Th4Ca2P5(0001) (space group P-3m1, No. 164)
functional: PET-MAD, on structures that it relaxed and DFT didn't
remark: on (0001), with the saddle 0.63 eV below the gas
E_a(H2O(g) dissociative adsorption, MLIP//MLIP): 0.00 eV

Cu2Mg(10-10) (space group P63/mmc, No. 194)
functional: PET-MAD, on structures that it relaxed and DFT didn't
remark: on (10−10), with the saddle 0.50 eV below the gas
E_a(H2O(g) dissociative adsorption, MLIP//MLIP): 0.00 eV